Computed values

Task: estimate the SCAN result for GaBP$_{2}$ in P-4m2 (remark: doubtful: it includes the strain energy of another functional's geometry).
Answer: energy of mixing from BP and GaP in the F-43m structure 238.3 meV/atom